Simulation summary

Q: What does rev-vdW-DF2 give for the reaction MoOF* → MoF* + O* on Mo(110) precovered with 6.2 O per nm² (1.12 nm² cell) (remark: this method missed its lab check on clean surfaces' barriers; the layer rearranges into a higher form than its reference, and a lower one may exist)?
A: The ETS − EIS, with the adsorbed reactant as initial state is 0.69 eV and the ΔETS relative to the clean surface (gas-phase reference for both) is 0.83 eV.

Q: What does rev-vdW-DF2 give for the elementary step C2H6* → 2CH3* on the Ru(0001) surface (remark: this method missed its lab check)?
A: The ETS − EIS, with the adsorbed reactant as initial state is 2.03 eV and the Ea,app (from the gas-phase reactant) is 1.76 eV.